[DFT (r2SCAN)] Ga-Zn-O in the amorphous phase (Ga:Zn at. ratio 1:1), O atom (bonded to 3 Ga; 2.56 Å from the defect) at interstitial H (charge -1; as H on metal; nearest metals Zn at 1.7 Å, Ga at 1.8 Å, Zn at 2.6 Å, Ga at 2.7 Å and Zn at 2.7 Å) (remark: not checked against measurements; a learned potential made the glass; usually not the lowest form at this charge; without the cell's charged background, about 0.2 eV higher per unit of positive charge; with the core hole its sign may differ): O 1s BE shift (initial state only) vs. mean O BE of the defect-free film = 0.26 eV, O 1s binding energy shift without final-state effects, relative to the same atom in the absence of the defect = -0.31 eV
[DFT (r2SCAN)] amorphous In-Ga-Zn oxide (In:Ga:Zn = 3:2:1), O atom (bonded to 2 In and 1 Ga; to 2 In and 2 Ga without the defect; 2.76 Å from the defect) at an O vacancy (charge 0; the missing O was bonded to 1 In, 1 Ga and 1 Zn; nearest metals Zn at 1.6 Å, Ga at 1.6 Å, In at 2.2 Å, Ga at 3.2 Å and Ga at 3.7 Å) (remark: not checked against measurements; a learned potential made the glass; with the core hole its sign may differ): O 1s BE shift (initial state only) vs. mean O BE of the defect-free film = -0.41 eV, O 1s binding energy shift without final-state effects, relative to the same atom in the absence of the defect = -0.40 eV